DFT results

When the gas-phase oxidative addition CuCp + SiH4 → CuH(SiH3)Cp is calculated with ωB97X-D3(BJ), the Cu partial charge in the first reactant (Hirshfeld scheme) is 0.42 e, the separation between the Si and H atoms of the second reactant's reacting bond is 1.48 Å, the Mayer bond order of the reacting Si-H bond in the second reactant is 0.96 and the q(Si) (Hirshfeld, second reactant) is 0.29 e.